First-principles data

e + GaBr3(pyridine) → GaBr3⁻ + pyridine (dissociative attachment, gas phase), py: pyridine by r2SCAN-D4//ωB97X-D3(BJ) (remark: not checked against measurements) -> thermochemical threshold energy at 0 K -0.71 eV
gas-phase dissociative electron attachment e⁻ + GaMe2(NHMe) → GaMe2⁻ + NHMe by B2GP-PLYP-D3(BJ)//ωB97X-D3(BJ) (remark: not checked against measurements) -> thermochemical threshold energy at 0 K 2.77 eV
EI fragmentation of gaseous Au(C2H4) to Au⁺ (Au(C2H4) + e⁻ → Au⁺ + C2H4 + 2e⁻) by CCSD(T)//ωB97X-D3(BJ) (remark: not checked against measurements) -> thermochemical threshold energy at 0 K 9.67 eV
gas-phase dissociative ionization e⁻ + Sb(SiMe3) → Sb + SiMe3⁺ + 2 e⁻ by PBE0-D3(BJ)//ωB97X-D3(BJ) (remark: not checked against measurements) -> thermochemical threshold energy at 0 K 8.58 eV
gas-phase dissociative electron attachment e⁻ + TiCp(OMe)2 → TiCp(OMe) + OCH3⁻ by PBE0-D3(BJ)//ωB97X-D3(BJ) (remark: not checked against measurements) -> thermochemical threshold energy at 0 K 2.87 eV
gas-phase dissociative ionization e⁻ + GaMe2(iBu) → GaMe(iBu) + CH3⁺ + 2 e⁻ by B2GP-PLYP-D3(BJ)//ωB97X-D3(BJ) (remark: not checked against measurements) -> thermochemical threshold energy at 0 K 12.94 eV
dissociative attachment process e + CHFI2 → F + CHI2⁻ in the gas phase by CCSD(T)//ωB97X-D3(BJ) (remark: not checked against measurements) -> thermochemical threshold energy at 0 K 2.45 eV
dissociative attachment process e + GaHI2 → H + GaI2⁻ in the gas phase by B2GP-PLYP-D3(BJ)//ωB97X-D3(BJ) (remark: not checked against measurements) -> thermochemical threshold energy at 0 K -0.14 eV
dissociative electron ionisation of an isolated HfCl4(OH2) molecule into HfCl4⁺, neutral H2O and 2 outgoing electrons by PBE0-D3(BJ)//ωB97X-D3(BJ) (remark: not checked against measurements) -> thermochemical threshold energy at 0 K 11.82 eV
the gas-phase dissociative ionization e⁻ + CH2FCHF2 → CH2FCF2⁺ + H + 2 e⁻, parent molecule: 1,1,2-trifluoroethane by PBE0-D3(BJ)//ωB97X-D3(BJ) -> thermochemical threshold energy at 0 K 12.42 eV
the gas-phase dissociative ionization e⁻ + ZrCp(NMe2)2 → ZrCp(NMe2)⁺ (rearranged) + NMe2 + 2 e⁻ by B2GP-PLYP-D3(BJ)//ωB97X-D3(BJ) (remark: not checked against measurements) -> thermochemical threshold energy at 0 K 9.11 eV
gas-phase dissociative ionization e⁻ + C3H6 → allyl + H⁺ + 2 e⁻, parent molecule: propene, allyl: allyl radical by r2SCAN-D4//ωB97X-D3(BJ) -> thermochemical threshold energy at 0 K 17.03 eV
gas-phase DEA pathway of SiOCl(OH) with SiOCl⁻ as the ionic fragment and OH as the neutral fragment by PBE0-D3(BJ)//ωB97X-D3(BJ) (remark: not checked against measurements) -> thermochemical threshold energy at 0 K 2.03 eV
the gas-phase dissociative electron attachment e⁻ + EtCHO → CH3CHCHO + H⁻, parent molecule: propanal by PBE0-D3(BJ)//ωB97X-D3(BJ) (remark: not checked against measurements) -> thermochemical threshold energy at 0 K 3.02 eV
gas-phase negative ion formation via e⁻ + AlCl2Br → AlCl2 + Br⁻ by CCSD(T)//ωB97X-D3(BJ) (remark: not checked against measurements) -> thermochemical threshold energy at 0 K 0.99 eV
gas-phase DEA pathway of Ge(OH)4 with Ge(OH)3⁻ as the ionic fragment and OH as the neutral fragment by CCSD(T)//ωB97X-D3(BJ) (remark: not checked against measurements) -> thermochemical threshold energy at 0 K 2.09 eV
the gas-phase dissociative electron attachment e⁻ + GeCl3(OCH2CF3) → GeCl2(OCH2CF3) + Cl⁻ by ωB97M-V//ωB97X-D3(BJ) (remark: not checked against measurements) -> thermochemical threshold energy at 0 K 0.21 eV
gas-phase negative ion formation via e⁻ + GeS2 → GeS + S⁻ by r2SCAN-D4//ωB97X-D3(BJ) (remark: not checked against measurements) -> thermochemical threshold energy at 0 K 0.76 eV
gas-phase dissociative electron attachment e⁻ + Al(acac)2 → Al(acac)⁻ + acac, acac: acetylacetonato by B2GP-PLYP-D3(BJ)//ωB97X-D3(BJ) (remark: not checked against measurements) -> thermochemical threshold energy at 0 K 4.22 eV
gas-phase DI channel e⁻ + NCO → 2e⁻ + CO⁺ + N, parent molecule: the neutral radical of the isocyanato ligand by r2SCAN-D4//ωB97X-D3(BJ) (remark: not checked against measurements) -> thermochemical threshold energy at 0 K 16.71 eV
the gas-phase dissociative ionization e⁻ + SiMe2(OMe)2 → SiMe(OMe)2⁺ + CH3 + 2 e⁻ by ωB97M-V//ωB97X-D3(BJ) (remark: not checked against measurements) -> thermochemical threshold energy at 0 K 9.96 eV
gas-phase dissociative electron attachment e⁻ + SiCl3(NEtMe) → SiCl3 + NEtMe⁻ by PBE0-D3(BJ)//ωB97X-D3(BJ) (remark: not checked against measurements) -> thermochemical threshold energy at 0 K 3.43 eV
gas-phase dissociative attachment (e + BH3(NH3) → H + BH2(NH3)⁻, anion made up of weakly associated fragments) by ωB97M-V//ωB97X-D3(BJ) (remark: not checked against measurements) -> thermochemical threshold energy at 0 K 2.70 eV
gas-phase dissociative ionization e⁻ + Zr(NMe2)2(OH)2 → Zr(NMe2)(OH)2 + NMe2⁺ + 2 e⁻ by ωB97M-V//ωB97X-D3(BJ) (remark: not checked against measurements; a ground state's spin is unsure; the ion is taken intact, though it has a lower isomer) -> thermochemical threshold energy at 0 K 12.48 eV